formula & case & method & remark & initial-state indium 1s core-electron binding energy minus its mean value in the film without defects [eV] & initial-state ΔBE(In 1s) vs. the same atom without the defect [eV] \\
\hline
reduced-density amorphous InGaZnO4 (ρ = 4.75 g cm⁻³) & In atom (bonded to 5 O; 3.00 Å from the defect) at interstitial H (charge -1; as H on metal; nearest metals Ga at 1.5 Å, In at 3.0 Å, Ga at 3.2 Å, Ga at 3.4 Å and Ga at 3.5 Å) & r2SCAN & not checked against measurements; a learned potential made the glass; usually not the lowest form at this charge; without the cell's charged background, about 0.2 eV higher per unit of positive charge; with the core hole its sign may differ & -0.35 & 0.06 \\